{"compound": "substitutionally Pb-doped Σ9 (221)[1-10] symmetric tilt boundary in fcc Cu", "system": "one Pb atom per 0.39 nm² of boundary, pulled along its normal at 0 K with the lateral lattice held, 80-site bicrystal 5.1 Å across at its narrowest with boundaries 12 Å apart, strain counted from the clean bicrystal's length, tension positive", "method": "RPBE", "normal traction at 0% strain [GPa]": -4.1, "normal traction at 3% strain [GPa]": -0.5, "normal traction at 6% strain [GPa]": 2.7, "normal traction at 9% strain [GPa]": 5.7, "normal traction at 12% strain [GPa]": 8.0, "normal traction at 12.75% strain [GPa]": 8.4}
{"compound": "Σ7 (321)[-111] symmetric tilt boundary in fcc Au doped substitutionally with Bi", "system": "one Bi atom per 0.32 nm² of boundary, pulled along its normal at 0 K with the lateral lattice held, 44-site bicrystal 5.1 Å across at its narrowest with boundaries 12 Å apart, strain counted from the clean bicrystal's length, tension positive", "method": "PBEsol", "normal traction at 13.5% strain [GPa]": 9.6}
{"compound": "substitutionally Th-doped Σ9 (221)[1-10] symmetric tilt boundary in fcc Ir", "system": "one Th atom per 0.45 nm² of boundary, pulled along its normal at 0 K with the lateral lattice held, 76-site bicrystal 5.4 Å across at its narrowest with boundaries 13 Å apart, strain counted from the clean bicrystal's length, tension positive", "method": "r2SCAN", "remark": "a rearranged structure's, as it has already given way in part", "normal traction at 9% strain [GPa]": 20.3, "normal traction at 12% strain [GPa]": 19.3, "normal traction at 15% strain [GPa]": 21.4, "normal traction at 15.75% strain [GPa]": 21.0, "normal traction at 16.5% strain [GPa]": 20.8}
{"compound": "CsCl-type RuAl, Σ3 (111)[1-10] symmetric tilt GB", "system": "pulled along its normal at 0 K with the lateral lattice held, 28-site bicrystal 4.2 Å across at its narrowest with boundaries 12 Å apart, 450 eV cutoff, strain counted from the clean bicrystal's length, tension positive", "method": "PBEsol", "normal traction at 18% strain [GPa]": 29.5, "normal traction at 18.75% strain [GPa]": 29.6}